{"formula": "V_O near the Al2O3/GaN(0001) interface", "case": "depth 1.1 Å in a-Al2O3 from interface 2 with the N face (000-1) of GaN, site with 3 Al neighbours", "xc": "hybrid DFT (HSE06)", "remark": "one site in one model; the defect moves or rebonds away from this site; this method missed its lab check; includes rebonding", "vertical level above valence band of GaN (charge +1 to 0) [eV]": 3.39, "relaxation energy after the vertical transition (charge +1 to 0) [eV]": 1.96, "vertical level above valence band of GaN (charge 0 to +1) [eV]": 0.41, "relaxation energy after the vertical transition (charge 0 to +1) [eV]": 1.02, "mass-weighted displacement ΔQ between the charge states (+1/0) [amu^½ Å]": 13.7}